First-principles data

Task: estimate the LDA result for monoclinic PdAs$_2$ in No. 15.
Answer: avg. NN distance at the Pd site (4 neighbors) 2.410 Å